Simulation summary

amorphous In-Ga-Zn oxide (In:Ga:Zn = 5:1:3), Zn atom (bonded to 4 O at 1.96 to 2.07 Å), defect-free, quenched sample 3 by r²SCAN with semicore states (remark: such values missed their lab check; a learned potential made the glass) → QCC C_Q for Zn-67 12.3 MHz
clean (0001) facet of Ru, reaction [C5H14NSi]* + HfI4 → I* + [C5H14NSi]HfI3* at a full inhibitor layer of (dimethylamino)trimethylsilane (bound by SiMe3(NMe2) → SiC5H14N* + ½ H2; 1.9 per nm²), lateral cell area: 1.57 nm² by r²SCAN+rVV10 (remark: not checked against measurements) → energy change of reaction from isolated reactants to adsorbed products -0.88 eV
Cl/NH-terminated β-Si₃N₄(0001) (6.0 Cl/nm², 6.0 NH/nm²), etch step (*N)2(*NH)SiCl + HF(g) → (*N)2(*NH)SiF + HCl(g) (HF replacing Cl), periodic slab with a lateral area of 1.50 nm² by r²SCAN+rVV10 (remark: not checked against measurements) → E_ads of the reactant (negative if bound) -0.20 eV, energy of reaction for infinitely separated reactants and products -0.63 eV, ΔE (separated reactants → adsorbed products) -0.85 eV, desorption energy of the gas-phase product 0.22 eV
formation of the Mo(O)H⁺/H⁻ ion pair in electron collisions with free Mo(O)H₂ molecules by r²SCAN-D4//ωB97X-D3(BJ) (remark: not checked against measurements) → thermochemical threshold at 0 K 10.24 eV
gas-phase reaction Si(OH)(OMe)3 → Si(OMe)3 + OH by ωB97M-V//PBE0-D3(BJ) (remark: not checked against measurements) → reaction enthalpy for bond cleavage at 298 K 579.5 kJ mol⁻¹, reaction Gibbs energy, ΔrG, at T = 298 K and p = 1 bar 532 kJ mol⁻¹, reaction Gibbs energy, ΔrG, at T = 500 K and p = 1 bar 500 kJ mol⁻¹, reaction Gibbs energy, ΔrG, at T = 700 K and p = 1 bar 469 kJ mol⁻¹
polar orthorhombic (Pca21) Hf0.5Zr0.5O2 with Si on 6.25% of the cation sites and uncompensated vacancies on 1.56% of the O sites, stress-free, one quasi-random Hf15Zr15Si2O63 cell by LDA (remark: not checked against measurements; uncertain, as one strain is very soft) → Hill average of the bulk modulus, KH 216 GPa, VRH shear modulus 85 GPa
clean (110) facet of W, reaction triazole → C2H3N3* (with its ring open; triazole = 1,2,4-triazole), lateral cell area: 1.13 nm² by optB88-vdW//r²SCAN+rVV10 (remark: not checked against measurements) → reaction energy with the products still adsorbed and the surface annealed, referenced to the separated reactants -4.44 eV
CF₃CF⁻ formation by gas-phase elimination of atomic H from CF₃CHF⁻, parent molecule: 1,2,2,2-tetrafluoroethyl radical by ωB97M-V//ωB97X-D3(BJ) (remark: not checked against measurements) → dissociation energy at 0 K 3.76 eV
the reaction CH3CH2CHCH2* → CH3CH2CHCH* + H* on Si-terminated PtSi(011) (axes b < a < c) by harmonic transition-state theory on RPBE//rev-vdW-DF2 → log10 k_fwd (s⁻¹) at 200 °C -3.9, log10 k_fwd (s⁻¹) at 300 °C -0.9, log10 k_fwd (s⁻¹) at 400 °C 1.2, log10(k_rev/s⁻¹) at 300 °C, per site at unit coverages -2.7, log10 of the reaction probability per gas-surface collision at 300 °C -11.1
dried amorphous SiO2, with strained, exposed Si and 1.4 free OH per nm², O atom (in C3H9HfO3; bonded to C and Hf, and to Si of the surface) of reacted Hf(OMe)4 (split into C3H9HfO3 (on O and Si) and CH3O (on Si)), coverage 0.69 per nm² by HSE06 ΔSCF on r²SCAN+rVV10 geometries (remark: not checked against measurements; one small patch, and a learned potential made the glass; the surface is metastable, as it has a lower form; other products may be lower) → ΔBE(O 1s) vs. O bonded to C and Hf in Hf(OMe)4(g) 2.24 eV
hydroxylated alpha-Al₂O₃ (0001) carrying 15.3 × 10¹⁴ bridging OH/cm², band of the rock of CH3 bonded to C (the higher in wavenumber of 2 such; 3 modes per cell) at the reacting site after the step O-H* + Hf(MeCp)2Me(OMe) → O-Hf(MeCp)2(OMe)* + CH4, lateral cell size 1.4 nm² by r²SCAN+rVV10 (remark: such values missed their lab check in r2SCAN+rVV10; the product may have lower forms) → lowest harmonic frequency in the band 1031 1/cm, harmonic wavenumber of the highest mode in the band 1045 1/cm
clean molybdenum (110) versus OH-terminated amorphous SiO₂ (4.1 OH/nm²), initial uptake of Mo(CO)6 after the inhibitor HCOOH (100 Pa; a full layer wherever it stays), precursor supplied at 10 Pa by transition-state theory on r²SCAN+rVV10 (no better than guessing on published processes) (remark: this method missed its lab check on sticking probabilities; first steps on ideal surfaces, not a film's selectivity; one patch of a glass that a learned potential made; the slab has a lower form; this approach missed its lab check on selectivity; uptake on SiO2 is rough) → log10 of the Mo(110)/SiO₂ uptake rate ratio at 150 °C -8.4, log10 of the Mo(110)/SiO₂ uptake rate ratio at 250 °C -7.5
Ti(cyclo[CCHCHCHCH])Cl3 adsorbed on Si-terminated C54-TiSi2(111) by r²SCAN+rVV10//rev-vdW-DF2 (remark: the same calculation in rev-vdW-DF2 missed its lab check) → reaction energy to form it from solid titanium and gaseous CH₄, HCl and H₂ 1.10 eV
cassiterite (tin dioxide), substitutional silicon impurity at the tin site, charge +1, spin 1/2, about C2v symmetry, nucleus: O with 1 Si at 2.13 Å and 2 Sn at 2.24 Å, with the most spin by r²SCAN on HSE06 geometries (remark: in a test radical the isotropic part was over 25% off the all-electron value) → Fermi contact hyperfine coupling a_iso of ¹⁷O -86.4 MHz, axial component of the ¹⁷O hyperfine tensor, (A∥ − A_iso)/2 -107 MHz
MgO (Fm-3m), C on O's site, charge -2, no free-carrier scattering, 1e20 defects/cm³ by PBEsol (partly with r²SCAN force constants) + T-matrix and Boltzmann transport (remark: the same calculation in r2SCAN missed its lab check on dopants that give free carriers; the defect's scattering is probably a little low) → κL (300 K, boundary MFP 20 nm) 16.8 W/mK, κL (300 K, boundary MFP 100 nm) 27.1 W/mK, κL (300 K, boundary MFP 1000 nm) 36.9 W/mK
O-atom loss on electron ionization of gaseous WO(OH) (products: W(OH)⁺ + O + 2 e⁻) by CCSD(T)//ωB97X-D3(BJ) (remark: not checked against measurements) → thermochemical threshold at 0 K 15.09 eV
polar dissociation of an isolated (SiCl₃)₂O molecule by electron impact to isomerized SiCl₃OSiCl₂⁺ and Cl⁻, parent molecule: hexachlorodisiloxane by ωB97M-V//ωB97X-D3(BJ) (remark: not checked against measurements) → thermochemical threshold at 0 K 8.33 eV
gas-phase DEA reaction Mo(O)H + e⁻ → MoO + H⁻ by ωB97M-V//ωB97X-D3(BJ) (remark: not checked against measurements) → thermochemical threshold at 0 K 2.24 eV
surface reaction SiFN(CH₃)₂(ad) → N(CH₃)₂(ad) + SiF(ad) on Si-terminated MoSi₂(101̄1) (hexagonal phase) by rev-vdW-DF2 (remark: this method missed its lab check; no saddle was found on the path) → energy barrier of the proposed pathway from the adsorbed reactant 0.55 eV
Sb-doped InGaZnO₄ (R3m, 25% of In sites substituted, 3.1×10²¹ cm⁻³), gallium and zinc occupying different crystal layers, neutral dopant superlattice, r2SCAN cell parameters of the undoped host, SOC excluded by HSE06 on r²SCAN geometries (remark: not checked against measurements; the conduction band edge is ill-defined) → ΔEC on doping, lowest sublevel of the split edge -1.787 eV, spectral weight of the lowest level of the split conduction band edge 48 %, energy of the second-lowest split conduction-band-edge level in the doped crystal relative to the undoped edge 1.000 eV, Bloch spectral weight of the next-to-lowest level of the split CB edge 49 %
low-density a-InGaZnO₄ (ρ = 5.24 g/cm³), O atom (bonded to 2 Ga and 1 Zn; 3.49 Å from the defect) at an O vacancy (charge +2; the missing O was bonded to 1 In, 1 Ga and 1 Zn; nearest metals In at 2.6 Å, Zn at 2.9 Å and Zn at 3.4 Å) by LAK on r²SCAN geometries (remark: such values missed their lab check; a learned potential made the glass; includes a lasting rearrangement of the glass) → ¹⁷O C_Q 5.48 MHz
interstitial H near the interfaces of the HfO₂/SiO₂/Si(110) structure, 1.7 Å into the amorphous SiO2 from interface 4, the lower (110) face of Si against SiO2, bonded to 1 O at charge +1, bonded to 2 Hf at charge -1 by HSE06 (remark: one site in one model; one charge is only metastable; the H stays a proton, with its electrons on the stack's own atoms; a charge may be bound only by the small cell; this method missed its lab check) → thermodynamic transition level ε(+1/0) relative to the Si valence band maximum 1.51 eV, (+1/0) charge transition level below the CBM of Si -0.38 eV, (+1/0) charge transition level above the a-HfO₂ VBM 4.10 eV, (+1/0) charge transition level below the CBM of amorphous HfO₂ 1.46 eV, (+1/0) charge transition level above the a-SiO₂ VBM 4.99 eV, (+1/0) charge transition level below the CBM of amorphous SiO₂ 2.48 eV
α-gallium nitride, native nitrogen interstitial paired with a substitutional aluminum impurity at the gallium site, charge +2, spin 1/2, about C1 symmetry, nucleus: N with 4 Ga at 1.88 to 1.95 Å, 3.84 Å from the atom with the most spin by HSE06 → PAW-sphere p spin population of the atom 0.021 electrons
Nb (Im-3m), free-standing 0.45 nm diameter [110] nanowire, 4 atoms per repeat, 300 K, current along the wire by PBEsol on rescaled r²SCAN geometries (remark: not checked against measurements; the k-mesh may miscount a channel; run without spin, though it may be magnetic) → ballistic conductance at E − EF = -0.2 eV 5.58 G₀, ballistic conductance at E − EF = -0.1 eV 5.91 G₀, ballistic conductance at E − EF = +0.1 eV 4.26 G₀, ballistic conductance at E − EF = +0.2 eV 3.91 G₀
parallel-aligned WSe₂ bilayer undergoing in-plane interlayer translation from AbA BcB to AbA CaC registry, sites labeled bottom to top, uppercase for anions and lowercase for cations by LDA (remark: not checked against measurements; the LDA lacks long-range dispersion) → interlayer binding energy 12.55 meV Å⁻²
the reaction CH2N* → CH2* + N* on Al-terminated γ-TiAl(110) by optB88-vdW//rev-vdW-DF2 (remark: not checked against measurements) → ΔE_rxn (species adsorbed separately) -1.06 eV
In₂O₃ with an amorphous structure, O atom (bonded to 4 In at 2.06 to 2.57 Å), quenched, defect-free, sample ID 3 by HSE06 on r²SCAN geometries (remark: such values missed their lab check; a learned potential made the glass) → ¹⁷O C_Q 3.55 MHz
BH3 adsorbed on bare Ge(100), with buckled dimers (p(2×2)), coverage 0.78 per nm², intact by HSE06-D3//r²SCAN+rVV10 (remark: the same calculation in r2SCAN+rVV10 missed its lab check; counts from the monomer, though the vapour can be largely dimers) → ΔE_ads (negative means binding) -1.46 eV
LuPtSn (P6̄2m), after r2SCAN structural relaxation by r²SCAN + SOC + Boltzmann transport with a constant mean free path (remark: the same calculation in r2SCAN missed its lab check; so anisotropic that a polycrystal's value can lie far from the mean) → ordinary RH (B ∥ a, B → 0, 295 K) 3.87 ×10⁻¹⁰ m³/C, 295 K low-field ordinary Hall coefficient (B along c, electrons negative, holes positive) 30.2 ×10⁻¹⁰ m³/C, directional mean of the ordinary Hall coefficient for ωcτ ≪ 1 at 295 K (RH < 0 for electrons) 12.6 ×10⁻¹⁰ m³/C
a-In–Ga–Zn–O with cation ratio In:Ga:Zn = 2:1:2, O atom (bonded to 2 In, 1 Ga and 1 Zn; 3.92 Å from the defect) at interstitial H (charge -1; as H on metal; nearest metals Zn at 1.8 Å, In at 1.8 Å, Zn at 3.0 Å, Ga at 3.0 Å and In at 3.0 Å) by r2SCAN (remark: such values missed their lab check; a learned potential made the glass; usually not the lowest form at this charge; includes a lasting rearrangement of the glass; the sign means little, as η is near 1) → ¹⁷O C_Q -2.62 MHz, electric field gradient asymmetry parameter 0.93
the gas-phase silylation Rh(hfac)(CO)2 + Si2H6 → Rh(SiH3)(CO)2 + SiH3OC(CF3)(CHC(CF3)(O)), hfac: hexafluoroacetylacetonate by PW6B95-D3(BJ)//ωB97X-D3(BJ) (remark: not checked against measurements) → ΔrH(298 K) 55.5 kJ mol⁻¹
a-In–Ga–Zn–O with cation ratio In:Ga:Zn = 1:3:6, Zn atom (with a share of the trapped electrons; neighbours O at 2.00, 2.11 and 2.21 Å; nearest metal Zn at 2.50 Å; 1.53 Å from the defect) at an O vacancy (charge 0; the missing O was bonded to 1 Ga and 3 Zn; nearest metals Zn at 1.5 Å, Zn at 1.6 Å, Zn at 1.9 Å, Ga at 2.6 Å and Zn at 3.1 Å) by HSE06 on r²SCAN geometries (remark: such values missed their lab check; a learned potential made the glass; includes a lasting rearrangement of the glass) → QCC C_Q for Zn-67 23.5 MHz, electric field gradient asymmetry parameter 0.89